Rb$_2$Cs (Fd$\bar{3}$m) | DFT-r2SCAN | magnetic moment 0.00 μB/atom
Ga$_4$Ge$_3$O$_{12}$ (Pnma) | DFT-HSE06 | magnetic moment 0.00 μB/atom
Ta$_4$Ir$_4$Ba$_7$KO$_{24}$ (P$\bar{4}$3m) | DFT-r2SCAN (remark: the magnetic order is undecided) | magnetic moment 0.02 μB/atom
Bi2ZnO4 (P4/ncc) | DFT-HSE06 | magnetic moment 0.00 μB/atom
In$_2$C$_3$N$_6$ (P6$_3$/mcm) | DFT-r2SCAN | magnetic moment 0.00 μB/atom
orthorhombic BeSiN$_2$ | r2SCANh | magnetic moment 0.00 μB/atom
SnZnAgLiTe$_4$ (I$\bar{4}$) | r2SCAN+rVV10 | magnetic moment 0.00 μB/atom
Pt$_7$IrMo (Fmm2) | DFT (LDA) | magnetic moment 0.00 μB/atom
La$_8$Ba (I4/mmm) | r2SCAN+rVV10 | magnetic moment 0.00 μB/atom
PbSc$_2$YN (P4/mmm) | DFT-r2SCAN (remark: the magnetic order is undecided) | magnetic moment 0.05 μB/atom
Ti7S6 (P63/mmc) | r2SCAN+D4 | magnetic moment 0.00 μB/atom
Cd15Ga16GeO16N16 (P1) | DFT-HSE06 | magnetic moment 0.00 μB/atom
K$_2$NaY$_2$As$_3$O$_{12}$ (I4$_1$/acd) | DFT-HSE06 | magnetic moment 0.00 μB/atom
Sr2CaMoO6 (P21/c) | r2SCAN+rVV10 | magnetic moment 0.00 μB/atom
Y$_8$O$_{17}$ (P$\bar{1}$) | r2SCAN+rVV10 | magnetic moment 0.00 μB/atom
β-WSnO$_4$ | DFT-HSE06 | magnetic moment 0.00 μB/atom
SrN (C2/m) | r2SCAN+rVV10 | magnetic moment 0.00 μB/atom
Fe$_3$BaSi$_3$ (P6$_3$/m) | DFT-r2SCAN | magnetic moment 0.01 μB/atom
ordered Cs$_{0.25}$K$_{0.75}$ (P6$_3$/mmc) | DFT-r2SCAN (remark: the magnetic order is undecided) | magnetic moment 0.12 μB/atom
Au$_3$CuPa$_2$ (Pmm2) | DFT-r2SCAN (remark: the magnetic order is undecided) | magnetic moment 0.42 μB/atom
Ta$_2$SiC$_3$ (P$\bar{3}$m1) | DFT-r2SCAN | magnetic moment 0.00 μB/atom
barium tetragermanate-type BaSi$_4$O$_9$ (P321) | DFT-r2SCAN | magnetic moment 0.00 μB/atom
Hf$_2$PbO$_5$ (P2$_1$/c) | DFT-r2SCAN | magnetic moment 0.00 μB/atom
ordered Mg$_{0.2}$Zn$_{0.8}$Co$_2$Si (P4/m) | DFT-r2SCAN (remark: the magnetic order is undecided) | magnetic moment 0.00 μB/atom